Simulation summary

Crystal, Space group, System, Method, Result
Ba4N2FBr, No. 166, -, GW (G0W0@r2SCAN), theoretical widest band gap in the vicinity of the Fermi level 1.832 eV; theoretical gap between the highest occupied and lowest unoccupied levels 1.832 eV
Ni3PdSi4, No. 107, -, PBEsol, volume per atom 12.0 A^3/atom
SrCu3Ge2 (110) surface, No. 12, 7.8-Å-thick slab, r2SCAN, DOS within ~0.2 eV of E_F 0.439 states/eV per atom
VMo2TaS8, No. 25, "neutral S vacancy (Vac_S) (next to 2 Mo and 1 V), vs. pure elements, 24 atoms/cell", r2SCAN+D3(BJ), ΔE_f 3.07 eV